* fluorinated α-Al2O3(0001) with 15.3 F/nm², reaction Al(NMe2)2* + F* + Ga(NMe2)3(g) → Al(NMe2)3* + GaF(NMe2)2(g) at a top Al atom (originally bonded to 3 O and 3 F), 1.37 nm^2 surface supercell: rev-vdW-DF2//r²SCAN+rVV10 (remark: not checked against measurements; a state may be metastable; the last uptake includes an O atom's return to its site) ligand-uptake reaction energy 1.27 eV